DFT results

We ran transition-state theory on rev-vdW-DF2//r2SCAN+rVV10 (no better than guessing on published processes) on the initial uptake of bis(ethylcyclopentadienyl)ruthenium after the inhibitor butanoic acid (100 Pa; a full layer wherever it stays) on pristine Ru(0001) compared to a-SiO2 with a surface OH density of 4.1 per nm² (gas-phase precursor at a pressure of 10 Pa) (remark: this method missed its lab check on sticking probabilities; first steps on ideal surfaces, not a film's selectivity; one patch of a glass that a learned potential made; the limits are for a further step that takes 1 s or no time; the slab has a lower form; this approach missed its lab check on selectivity; uptake on Ru(0001) is rough; uptake on SiO2 is rough) and found that its lower bound on the base-10 logarithm of the uptake rate on Ru(0001) relative to SiO2 at 150 °C is -4.9 and its upper limit of log10 of the uptake rate on Ru(0001) over that on SiO2 at 150 °C is -3.0.